{"formula": "amorphous In-Ga-Zn oxide (In:Ga:Zn = 3:1:1)", "case": "O atom (of those within 4 Å) whose 1s level changes most at an O vacancy holding one H (charge +1)", "xc": "LAK ΔSCF on r2SCAN geometries", "remark": "not checked against measurements; a learned potential made the glass; some sites include a lasting rearrangement of the glass", "O 1s XPS BE shift variability between sites (1 SD, n = 24) [eV]": 0.46}